clean iridium (111) surface, ordered monolayer of the alkyne C12H5F17 (R-C≡CH → RCC* + ½ H2, R = 1H,1H,2H,2H-perfluorodecyl), areal density 3.14 nm⁻², 2-molecule supercell by rev-vdW-DF2 => number of gauche bonds in the tails 0 per cell, mean number of bonds to the surface 5 per molecule, mean bond length from the molecule's C to the surface's Ir 2.16 Å
β-Ga<sub>2</sub>O<sub>3</sub>, Li–Ti complex (Li<sub>Ga</sub>–Ti<sub>Ga</sub>), charge -1, on the Ga site with 6 O at 1.94 to 2.07 Å, atom: Li with 6 O at 1.96 to 2.33 Å, part of the defect by r²SCAN ΔSCF (remark: such values missed their lab check, which had only other elements) => core-level Li 1s binding-energy shift (relative to Li on Ga's site at charge -2) 0.64 eV, initial-state part of the Li 1s shift (relative to Li on Ga's site at charge -2) 0.64 eV, final-state (screening) part of the Li 1s shift (relative to Li on Ga's site at charge -2) 0.00 eV
the reaction Ni(CH3N(CH3)CH2C(CH3)O)(dmap)* → Ni(dmap)* + CH3N(CH3)CH2C(CH3)O* on Ni-terminated δ-Ni2Si(100) (axes b < a < c), dmap: 1-dimethylamino-2-propoxide by rev-vdW-DF2 (remark: this method missed its lab check) => activation barrier from the adsorbed reactant 0.44 eV
a-InGaO (In:Ga = 2:1), O atom (bonded to 2 In and 1 Ga; 3.79 Å from the defect) at interstitial H (charge -1; as H on metal; nearest metals Ga at 1.6 Å, In at 2.3 Å, In at 2.9 Å, In at 3.5 Å and In at 3.6 Å) by DFT-r2SCAN (remark: such values missed their lab check; a learned potential made the glass; usually not the lowest form at this charge; includes a lasting rearrangement of the glass) => quadrupole coupling C_Q of ¹⁷O 5.43 MHz, field-gradient asymmetry η 0.33